Task: estimate the r2SCAN meta-GGA result for Pt3AuB (space group P-62m).
Answer: computed energy gap 0.00 eV

Task: estimate the HSE06 hybrid DFT result for AgCuHgSnS4 (space group I-4).
Answer: computed direct band gap 0.83 eV, theoretical density 5.55 g/cm3 and energy above the lowest-energy combination of other phases 4 meV per atom